DFT results

[r²SCAN ΔSCF on r²SCAN+rVV10 geometries] clean m-HfO2(001), surface Hf atom (bonded to 5 O and H, and to Si of the adsorbate; 0.9 Å below the adsorbate-free surface's top heavy atom) beside intact adsorbed SiHMe3, θ = 0.95 nm⁻² (remark: its lab check passed, but had no case like this; the surface is metastable, as it has a lower form; its calibration, in a metal, may not carry over; at best metastable, as a reacted form is lower; less sure for a transition metal in a compound): Hf 4f7/2 binding energy (referenced to the vacuum level of the adsorbate-free surface, calibrated to one measured line) = 22.12 eV